Relaxed structures from a DFT study of SiH3CH3 adsorbed on Si-terminated tetragonal WSi2(112) precovered with 6.4 Br per nm²

They can include metastable forms and reference structures, such as a clean host or a free molecule. Learned potentials proposed many of the starting structures, and made any amorphous part.

A slab (Br8CH6Si61W24), relaxed in rev-vdW-DF2 with the first 48 atoms held:
100
Lattice="12.8777 0 0 -3.2607 9.6582 0 0 0 27.5" pbc="T T F"
Si 3.079 3.092 6
Si 9.518 3.092 6
Si -0.154 6.311 6
Si 6.285 6.311 6
Si 3.051 9.531 6
Si 9.49 9.531 6
Si 5.51 2.3 6.67
Si 11.949 2.3 6.67
Si 2.276 5.519 6.67
Si 8.715 5.519 6.67
Si -0.957 8.739 6.67
Si 5.482 8.739 6.67
W 1.479 1.485 7.322
W 7.918 1.485 7.322
W 4.685 4.705 7.322
W 11.124 4.705 7.322
W 1.451 7.924 7.322
W 7.89 7.924 7.322
Si 3.887 0.671 7.973
Si 10.326 0.671 7.973
Si 0.654 3.89 7.973
Si 7.093 3.89 7.973
Si 3.86 7.109 7.973
Si 10.299 7.109 7.973
Si 3.085 3.098 8.643
Si 9.524 3.098 8.643
Si -0.148 6.317 8.643
Si 6.29 6.317 8.643
Si 3.057 9.537 8.643
Si 9.496 9.537 8.643
W 5.493 2.283 9.294
W 11.932 2.283 9.294
W 2.26 5.503 9.294
W 8.699 5.503 9.294
W -0.973 8.722 9.294
W 5.465 8.722 9.294
Si 1.462 1.468 9.946
Si 7.901 1.468 9.946
Si 4.668 4.688 9.946
Si 11.107 4.688 9.946
Si 1.435 7.907 9.946
Si 7.874 7.907 9.946
Si 3.893 0.676 10.616
Si 10.332 0.676 10.616
Si 0.66 3.896 10.616
Si 7.099 3.896 10.616
Si 3.866 7.115 10.616
Si 10.304 7.115 10.616
W 3.085 3.077 11.284
W 9.504 3.091 11.268
W -0.14 6.321 11.261
W 6.287 6.299 11.276
W 3.04 9.54 11.257
W 9.505 9.534 11.252
Si 5.436 2.345 11.901
Si 11.969 2.29 11.865
Si 2.295 5.522 11.893
Si 8.7 5.504 11.879
Si -0.96 8.736 11.882
Si 5.445 8.735 11.907
Si 8.055 1.419 12.608
Si 1.462 7.944 12.627
Si 1.461 1.447 12.759
Si 4.689 4.692 12.833
Si 11.105 4.677 12.771
Si 7.883 7.889 12.765
W 10.399 0.683 13.136
W 0.648 3.911 13.114
W 10.315 7.11 13.117
W 7.154 3.945 13.24
W 3.868 7.146 13.195
W 3.902 0.607 13.272
Si -0.161 6.261 13.847
Si 9.569 3.033 13.87
Si 2.947 3.301 13.869
Si 6.281 6.274 13.876
Si 9.492 9.473 13.857
Si 6.219 1.561 14.021
Si 12.052 2.322 14.482
Si 8.994 5.465 14.487
Si 2.214 5.643 14.54
Si -0.936 8.584 14.502
Si 5.842 8.602 14.503
Si 2.713 8.954 14.568
Br 3.366 1.86 15.662
Br 6.636 3.096 15.794
Br 12.05 2.281 16.741
Br 9.028 5.476 16.743
Br -1.222 8.485 16.748
Br 6.101 8.704 16.744
Br 2.02 5.29 16.775
Br 2.442 8.958 16.819
H 5.356 5.607 17.114
Si 5.272 5.192 18.548
H 4.537 3.89 18.606
H 6.664 4.951 19.041
H 3.417 6.713 19.219
C 4.427 6.499 19.595
H 5.001 7.437 19.579
H 4.345 6.166 20.639

A slab (Br8CH6Si61W24), relaxed in rev-vdW-DF2 with the first 48 atoms held:
100
Lattice="12.8777 0 0 -3.2607 9.6582 0 0 0 27.5" pbc="T T F"
Si 3.079 3.092 6
Si 9.518 3.092 6
Si -0.154 6.311 6
Si 6.285 6.311 6
Si 3.051 9.531 6
Si 9.49 9.531 6
Si 5.51 2.3 6.67
Si 11.949 2.3 6.67
Si 2.276 5.519 6.67
Si 8.715 5.519 6.67
Si -0.957 8.739 6.67
Si 5.482 8.739 6.67
W 1.479 1.485 7.322
W 7.918 1.485 7.322
W 4.685 4.705 7.322
W 11.124 4.705 7.322
W 1.451 7.924 7.322
W 7.89 7.924 7.322
Si 3.887 0.671 7.973
Si 10.326 0.671 7.973
Si 0.654 3.89 7.973
Si 7.093 3.89 7.973
Si 3.86 7.109 7.973
Si 10.299 7.109 7.973
Si 3.085 3.098 8.643
Si 9.524 3.098 8.643
Si -0.148 6.317 8.643
Si 6.29 6.317 8.643
Si 3.057 9.537 8.643
Si 9.496 9.537 8.643
W 5.493 2.283 9.294
W 11.932 2.283 9.294
W 2.26 5.503 9.294
W 8.699 5.503 9.294
W -0.973 8.722 9.294
W 5.465 8.722 9.294
Si 1.462 1.468 9.946
Si 7.901 1.468 9.946
Si 4.668 4.688 9.946
Si 11.107 4.688 9.946
Si 1.435 7.907 9.946
Si 7.874 7.907 9.946
Si 3.893 0.676 10.616
Si 10.332 0.676 10.616
Si 0.66 3.896 10.616
Si 7.099 3.896 10.616
Si 3.866 7.115 10.616
Si 10.304 7.115 10.616
W 3.085 3.077 11.282
W 9.504 3.091 11.269
W -0.14 6.321 11.262
W 6.287 6.299 11.276
W 3.04 9.54 11.258
W 9.505 9.533 11.252
Si 5.436 2.345 11.901
Si 11.969 2.291 11.865
Si 2.295 5.521 11.893
Si 8.7 5.504 11.878
Si -0.96 8.736 11.882
Si 5.445 8.735 11.907
Si 8.054 1.419 12.61
Si 1.463 7.944 12.627
Si 1.461 1.446 12.758
Si 4.687 4.693 12.833
Si 11.105 4.676 12.772
Si 7.883 7.89 12.765
W 10.399 0.683 13.136
W 0.649 3.91 13.114
W 10.315 7.11 13.117
W 7.153 3.946 13.24
W 3.869 7.147 13.194
W 3.901 0.607 13.272
Si -0.159 6.26 13.848
Si 9.568 3.032 13.87
Si 2.948 3.295 13.868
Si 6.281 6.275 13.875
Si 9.492 9.473 13.857
Si 6.217 1.562 14.023
Si 12.055 2.319 14.482
Si 8.995 5.463 14.483
Si 2.224 5.636 14.541
Si -0.933 8.579 14.502
Si 5.841 8.603 14.504
Si 2.713 8.953 14.57
Br 3.358 1.854 15.664
Br 6.618 3.107 15.794
Br 12.054 2.283 16.741
Br 9.037 5.474 16.741
Br -1.222 8.48 16.748
Br 6.096 8.71 16.746
Br 2.062 5.286 16.775
Br 2.439 8.949 16.817
H 5.453 5.567 17.186
Si 5.179 5.458 18.651
H 4.544 4.125 18.898
H 4.21 6.528 19.032
H 7.456 4.796 19.427
H 7.27 6.566 19.432
C 6.76 5.617 19.651
H 6.539 5.59 20.728

A slab (Br8CH6Si61W24), relaxed in rev-vdW-DF2 with the first 48 atoms held:
100
Lattice="12.8777 0 0 -3.2607 9.6582 0 0 0 27.5" pbc="T T F"
Si 3.079 3.092 6
Si 9.518 3.092 6
Si -0.154 6.311 6
Si 6.285 6.311 6
Si 3.051 9.531 6
Si 9.49 9.531 6
Si 5.51 2.3 6.67
Si 11.949 2.3 6.67
Si 2.276 5.519 6.67
Si 8.715 5.519 6.67
Si -0.957 8.739 6.67
Si 5.482 8.739 6.67
W 1.479 1.485 7.322
W 7.918 1.485 7.322
W 4.685 4.705 7.322
W 11.124 4.705 7.322
W 1.451 7.924 7.322
W 7.89 7.924 7.322
Si 3.887 0.671 7.973
Si 10.326 0.671 7.973
Si 0.654 3.89 7.973
Si 7.093 3.89 7.973
Si 3.86 7.109 7.973
Si 10.299 7.109 7.973
Si 3.085 3.098 8.643
Si 9.524 3.098 8.643
Si -0.148 6.317 8.643
Si 6.29 6.317 8.643
Si 3.057 9.537 8.643
Si 9.496 9.537 8.643
W 5.493 2.283 9.294
W 11.932 2.283 9.294
W 2.26 5.503 9.294
W 8.699 5.503 9.294
W -0.973 8.722 9.294
W 5.465 8.722 9.294
Si 1.462 1.468 9.946
Si 7.901 1.468 9.946
Si 4.668 4.688 9.946
Si 11.107 4.688 9.946
Si 1.435 7.907 9.946
Si 7.874 7.907 9.946
Si 3.893 0.676 10.616
Si 10.332 0.676 10.616
Si 0.66 3.896 10.616
Si 7.099 3.896 10.616
Si 3.866 7.115 10.616
Si 10.304 7.115 10.616
W 3.085 3.077 11.277
W 9.504 3.09 11.274
W -0.139 6.321 11.264
W 6.288 6.299 11.263
W 3.04 9.541 11.259
W 9.504 9.533 11.253
Si 5.437 2.343 11.898
Si 11.967 2.291 11.868
Si 2.294 5.521 11.891
Si 8.702 5.504 11.877
Si -0.961 8.735 11.883
Si 5.449 8.737 11.908
Si 8.051 1.419 12.62
Si 1.465 7.944 12.63
Si 1.458 1.442 12.758
Si 4.68 4.691 12.821
Si 11.106 4.675 12.781
Si 7.882 7.889 12.763
W 10.397 0.681 13.146
W 0.656 3.909 13.117
W 10.314 7.108 13.117
W 7.147 3.951 13.235
W 3.874 7.148 13.185
W 3.899 0.608 13.274
Si 6.279 6.276 13.846
Si 9.566 3.031 13.884
Si 2.957 3.267 13.864
Si -0.147 6.252 13.853
Si 9.495 9.466 13.86
Si 6.203 1.582 14.031
Si 12.079 2.3 14.483
Si 8.983 5.467 14.483
Si 2.284 5.603 14.538
Si -0.913 8.555 14.502
Si 5.855 8.587 14.516
Si 2.725 8.963 14.564
Br 3.326 1.825 15.672
Br 6.527 3.185 15.779
Br -0.734 2.26 16.742
Br 8.98 5.513 16.741
Br -1.203 8.446 16.749
Br 2.283 5.292 16.783
Br 6.099 8.428 16.757
Br 2.459 8.978 16.812
H 8.92 2.065 17.489
Si 8.784 1.847 18.959
H 7.446 1.229 19.215
H 9.84 0.884 19.392
H 8.153 4.171 19.607
H 9.916 3.946 19.678
C 8.949 3.468 19.892
H 8.883 3.304 20.977

A slab (Br8CH6Si61W24), relaxed in rev-vdW-DF2 with the first 48 atoms held:
100
Lattice="12.8777 0 0 -3.2607 9.6582 0 0 0 27.5" pbc="T T F"
Si 3.079 3.092 6
Si 9.518 3.092 6
Si -0.154 6.311 6
Si 6.285 6.311 6
Si 3.051 9.531 6
Si 9.49 9.531 6
Si 5.51 2.3 6.67
Si 11.949 2.3 6.67
Si 2.276 5.519 6.67
Si 8.715 5.519 6.67
Si -0.957 8.739 6.67
Si 5.482 8.739 6.67
W 1.479 1.485 7.322
W 7.918 1.485 7.322
W 4.685 4.705 7.322
W 11.124 4.705 7.322
W 1.451 7.924 7.322
W 7.89 7.924 7.322
Si 3.887 0.671 7.973
Si 10.326 0.671 7.973
Si 0.654 3.89 7.973
Si 7.093 3.89 7.973
Si 3.86 7.109 7.973
Si 10.299 7.109 7.973
Si 3.085 3.098 8.643
Si 9.524 3.098 8.643
Si -0.148 6.317 8.643
Si 6.29 6.317 8.643
Si 3.057 9.537 8.643
Si 9.496 9.537 8.643
W 5.493 2.283 9.294
W 11.932 2.283 9.294
W 2.26 5.503 9.294
W 8.699 5.503 9.294
W -0.973 8.722 9.294
W 5.465 8.722 9.294
Si 1.462 1.468 9.946
Si 7.901 1.468 9.946
Si 4.668 4.688 9.946
Si 11.107 4.688 9.946
Si 1.435 7.907 9.946
Si 7.874 7.907 9.946
Si 3.893 0.676 10.616
Si 10.332 0.676 10.616
Si 0.66 3.896 10.616
Si 7.099 3.896 10.616
Si 3.866 7.115 10.616
Si 10.304 7.115 10.616
W 3.084 3.077 11.279
W 9.504 3.09 11.271
W -0.139 6.321 11.264
W 6.288 6.299 11.269
W 3.04 9.54 11.258
W 9.505 9.533 11.253
Si 5.436 2.345 11.898
Si 11.968 2.29 11.867
Si 2.295 5.521 11.892
Si 8.701 5.504 11.878
Si -0.961 8.735 11.883
Si 5.447 8.736 11.908
Si 8.054 1.419 12.613
Si 1.463 7.944 12.628
Si 1.459 1.444 12.759
Si 4.683 4.691 12.83
Si 11.107 4.677 12.775
Si 7.883 7.89 12.763
W 10.398 0.682 13.142
W 0.652 3.91 13.117
W 10.315 7.109 13.119
W 7.151 3.947 13.236
W 3.872 7.147 13.189
W 3.9 0.608 13.272
Si 9.567 3.034 13.873
Si 2.951 3.282 13.865
Si -0.154 6.258 13.853
Si 6.281 6.276 13.857
Si 9.492 9.471 13.859
Si 6.211 1.569 14.022
Si 12.057 2.318 14.484
Si 8.984 5.468 14.487
Si 2.25 5.625 14.537
Si -0.928 8.574 14.503
Si 5.846 8.595 14.513
Si 2.717 8.957 14.567
Br 3.354 1.845 15.666
Br 6.599 3.136 15.788
Br 12.061 2.282 16.743
Br 8.989 5.491 16.748
Br -1.221 8.475 16.749
Br 2.206 5.293 16.779
Br 6.074 8.537 16.759
Br 2.435 8.97 16.814
H 5.378 5.256 17.809
H 5.999 2.377 18.763
H 3.647 2.928 18.797
C 5.401 5.095 18.897
Si 4.987 3.317 19.337
H 6.405 5.362 19.259
H 4.678 5.789 19.349
H 4.966 3.128 20.817
